1. pseudowollastonite-type BaGeO3, Ba_i, in the growth regime where the defect forms most readily: r2SCAN with HSE06 band edges (remark: further charges may be stable) defect formation energy of the +2 charge state for EF at the valence band edge -4.97 eV
2. Ca2Sn (No. 62), Yb_Ca, 4c site (0.16, 0.25, 0.57), most favorable growth conditions for this defect: r2SCAN with HSE06 band edges defect formation energy of the +1 charge state for EF at the valence band edge -0.32 eV, defect formation energy of the 0 charge state for EF at the valence band edge 0.05 eV
3. BiInSe3 (No. 160), Bi_In, in the growth regime where the defect forms most readily: r2SCAN+rVV10 with HSE06 band edges (remark: further charges may be stable) defect formation energy of the 0 charge state for EF at the valence band edge 0.09 eV
4. CsTmZnTe3 (Cmcm), F on Te's site, site 8f at 0 0.38 0.55, in the growth that favours it most: r2SCAN+rVV10 with HSE06 band edges defect formation energy of the +1 charge state for EF at the valence band edge 0.54 eV, defect formation energy of the 0 charge state for EF at the valence band edge 2.03 eV, defect formation energy of the -1 charge state for EF at the valence band edge 3.23 eV
5. half-Heusler YPdBi (F-43m), N on Bi's site, in the growth that favours it most: r2SCAN with HSE06 band edges (remark: further charges may be stable) defect formation energy of the -1 charge state for EF at the valence band edge 4.25 eV
6. InSbS3 (Pnma), Sn on In's site, in the growth that favours it most: r2SCAN+rVV10 with HSE06 band edges (remark: further charges may be stable) defect formation energy of the +1 charge state for EF at the valence band edge -1.35 eV, defect formation energy of the -1 charge state for EF at the valence band edge 2.32 eV
7. Mg5CdS6 (No. 12), Li_Mg, 4g position, fractional coordinates 0, 0.33, 0, growth environment where the defect forms most readily: r2SCAN with HSE06 band edges (remark: further charges may be stable) defect formation energy of the +1 charge state for EF at the valence band edge 0.85 eV, defect formation energy of the -1 charge state for EF at the valence band edge 1.24 eV
8. CuHg2AlTe4 (No. 31), Cu_Al, in the growth regime where the defect forms most readily: r2SCAN+rVV10 with HSE06 band edges defect formation energy of the 0 charge state for EF at the valence band edge 0.80 eV, defect formation energy of the -1 charge state for EF at the valence band edge 0.90 eV, defect formation energy of the -2 charge state for EF at the valence band edge 1.24 eV
9. Cu2Ga2TeS3 (No. 5), V_Te, in the growth regime where the defect forms most readily: r2SCAN with HSE06 band edges (remark: further charges may be stable) defect formation energy of the +2 charge state for EF at the valence band edge 1.08 eV, defect formation energy of the +1 charge state for EF at the valence band edge 2.07 eV, defect formation energy of the 0 charge state for EF at the valence band edge 1.70 eV, defect formation energy of the -1 charge state for EF at the valence band edge 3.10 eV, defect formation energy of the -2 charge state for EF at the valence band edge 4.72 eV
10. Tl3Cu3Ta2S8 (C2), Cu on Tl's site, site 2a at 0 0 0, in the growth that favours it most: r2SCAN+rVV10 with HSE06 band edges defect formation energy of the 0 charge state for EF at the valence band edge 0.94 eV, defect formation energy of the -2 charge state for EF at the valence band edge 6.65 eV
11. CdCON2H4Cl2 (No. 2), Eu_Cd, μi fixed by the host's decomposition phases: r2SCAN+rVV10 with HSE06 band edges defect formation energy of the +1 charge state for EF at the valence band edge -1.42 eV, defect formation energy of the 0 charge state for EF at the valence band edge 0.65 eV, defect formation energy of the -1 charge state for EF at the valence band edge 5.68 eV, defect formation energy of the -2 charge state for EF at the valence band edge 10.05 eV, defect formation energy of the -3 charge state for EF at the valence band edge 16.13 eV
12. α-As2Te3 (C2/m), As on Te's site, site 4i at 0.28 0 0.34, in the growth that favours it most: r2SCAN+rVV10 with HSE06 band edges defect formation energy of the +1 charge state for EF at the valence band edge 0.92 eV, defect formation energy of the 0 charge state for EF at the valence band edge 0.79 eV, defect formation energy of the -1 charge state for EF at the valence band edge 0.79 eV